{"formula": "cubic strontium fluoride (111)", "sg": "Fm3̄m", "case": "slab thickness = 9.9 Å", "expt.": "surface energy 0.42 J/m² (single crystal, (111) face, cleavage)", "xc": "r2SCAN", "E_surf [J m⁻²]": 0.44}
{"formula": "Nb₂CO (101̄0)", "sg": "R3̄m", "case": "slab thickness = 3.7 Å", "xc": "MACE-MPA-0 (machine-learned potential)", "E_surf [J m⁻²]": 2.01}